Simulation summary

| formula | symmetry | case | functional | result |
|---|---|---|---|---|
| SnScTe | P4/nmm | +1% biaxial strain in the (001) plane | GGA-PBEsol | D(E) averaged from about 0.2 eV below to about 0.2 eV above E$_F$ 0.530 states/eV per atom; strain energy 2.338 meV per atom; ⟨σ$_∥$⟩ (tension positive) 1.433 GPa |
| GaPtCoTi | I-4m2 | at 2 GPa | LDA | D(E) averaged from about 0.2 eV below to about 0.2 eV above E$_F$ 0.439 states/eV per atom; average Fermi velocity 2.229 10⁵ m/s |
| niobium-germanium | Pm-3m | - | mBEEF | D(E) averaged from about 0.2 eV below to about 0.2 eV above E$_F$ 1.008 states/eV per atom; average Fermi velocity 3.609 10⁵ m/s |
| HgRh$_2$Nb | I4/mmm | +2% biaxial strain in the (001) plane, other dimensions held | HSE | D(E) averaged from about 0.2 eV below to about 0.2 eV above E$_F$ 0.357 states/eV per atom; average Fermi velocity 6.448 10⁵ m/s; strain energy 17.27 meV per atom; ⟨σ$_∥$⟩ (tension positive) 8.310 GPa |